## trigonal C6HfSi5 in P3m1
GFN1-xTB (tight binding) results
remark: doubtful
hole mass (harmonic mean over directions): 2.013 m_e

## trigonal SSe5Zn6 in P3m1
AM05 results
hole mass (harmonic mean over directions): 0.320 m_e
shear modulus (Hill average): 25.31 GPa
Young's modulus (Hill average): 67.94 GPa
elastic constant C11: 106.4 GPa
elastic constant C12: 57.67 GPa

## orthorhombic GeO6Si2 in C222, +0.5% uniaxial deformation along [010]
PBEsol results
remark: doubtful
hole mass (harmonic mean over directions): 3.056 m_e

## ScB7N8 in Cm, +2% uniaxial strain along [010]
LDA results
remark: doubtful
hole mass (harmonic mean over directions): 1.843 m_e